Calculated properties

HfS₂Br₂ (C2/m) by r2SCAN+D4 => shear modulus G 12 GPa, modulus of elasticity in tension 30 GPa